BiInSe3 (R3m, #160); HSE06 with spin-orbit coupling; valley splitting at the valence band maximum (HSE06): 0.000 meV; direct–fundamental bandgap difference ΔEg in HSE06 with SOC: 0.06 eV